DFT results

## Ag₃SiTe₄ (Pmn2₁, orthorhombic), neutral V_{Si} defect, 32-atom simulation cell, with respect to the elemental phases
HSE06 hybrid DFT results
remark: doubtful: it includes the strain energy of another functional's geometry
defect formation energy: 2.09 eV

## Cd2Hg3Zn2Te7 (Cm), neutral Te vacancy (site 3 of 7), 42-atom cell, from the pure elements
HSE06 hybrid DFT results
remark: doubtful: it includes the strain energy of another functional's geometry
defect formation energy: 2.03 eV